First-principles data

[hybrid DFT (HSE06)] Ti₄LaPbSrNaO₁₂ (P4̄2m) (remark: doubtful: it includes the strain energy of another functional's geometry): NaSr₂LaTi₄O₁₂–NaPb₂LaTi₄O₁₂ mixing energy (P4̄2m endmembers as reference) = 1.753 meV per atom